[PBE] LiPbOI in #12: conduction-band effective mass = 0.50 m₀
[PBEsol] Ba2HfPbO6 in P4/mmm: formation energy = -2.64 eV atom⁻¹
[r2SCAN+SOC] WIrO4 in #109, neutral vacancy on the W sublattice (V_W), 24-atom cell: average DOS within approximately ±0.4 eV of the Fermi level = 0.343 states/eV per atom
[PBEsol] WMoSe2Te2 in P-6m2, P substituting for Se, 12.5% P (remark: doubtful): total spin moment per cell = 0.420 μB, maximum spin magnetic moment on a single atom = 0.046 μB